Computed values

r2SCAN run on Ra2YbTaO6 [Fm-3m] finished: nearest neighbours (Ta–O) = 2.01 Å, nearest neighbours (Yb–O) = 2.24 Å, nearest neighbours (Ra–O) = 3.00 Å
r2SCAN run on Ge2IrSm [Immm] finished: nearest neighbours (Ir–Ge) = 2.46 Å, nearest neighbours (Ge–Ge) = 2.49 Å, nearest neighbours (Sm–Ge) = 2.98 Å, nearest neighbours (Sm–Ir) = 3.20 Å
r2SCAN+rVV10 run on Pb2CdS3 [Imm2] finished: nearest neighbours (Cd–S) = 2.60 Å, nearest neighbours (Pb–S) = 2.77 Å
r2SCAN run on Cl2CsNaO8 [R-3m] finished: nearest neighbours (Cl–O) = 1.44 Å, nearest neighbours (Na–O) = 2.51 Å, nearest neighbours (Cs–O) = 3.22 Å